Simulation summary

1. α-quartz silicon dioxide (P3_221, No. 154), Au on the Si site, charge state -3: DFT (r2SCAN) Bader charge of O (one atom 3.1 Å from the defect's centre) -1.63 e, Bader charge of O (one atom 3.3 Å from the defect's centre) -1.62 e, Bader charge of Si (one atom 3.3 Å from the defect's centre) 3.17 e, Bader charge of O (one atom 3.4 Å from the defect's centre) -1.62 e, Bader charge of O (one atom 3.7 Å from the defect's centre) -1.62 e, Bader charge of Si (mean over 2 atoms 3.7 Å from the defect's centre) 3.21 e
2. α-aluminium oxide (R-3c, No. 167), missing O atom paired with Zn on the Al site, charge state +1: DFT (r2SCAN) Bader charge of O (one atom 4.5 Å from the defect's centre) -1.68 e
3. gaseous tetrakis(tert-butoxo)tin (Sn(OtBu)4), O atom (bonded to C and Sn; one of 4 alike), isolated gas-phase molecule: r²SCAN on r²SCAN+rVV10 geometries Bader charge of O (ground state) -1.17 e, Bader charge of O (with the core hole, counting its charge) -0.70 e
4. hydroxylated (0001) slab of wurtzite ZnO (bridging OH: 5.6 nm⁻²), surface O atom (bonded to H and Zn; accepting an H bond from O; 0.6 Å above the adsorbate-free surface's top heavy atom) beside the adsorbed product of the step O-H* + HfCl4 → O-HfCl3* + HCl, at a coverage of 0.92/nm²: r²SCAN on r²SCAN+rVV10 geometries (remark: the slab has an unscreened polarization field; the product may have lower forms) Bader charge of O (ground state) -1.26 e, Bader charge of O (with the core hole, counting its charge) -0.77 e